Calculated properties

* Ge₃NiPd₃Ti₂ (space group Amm2): PBEsol density of states within about 0.2 eV of the Fermi level 0.949 states/eV per atom
* Ga₂Mg₃Pd₄ (space group P3̄m1): HSE12s+SOC density of states within about 0.2 eV of the Fermi level 0.289 states/eV per atom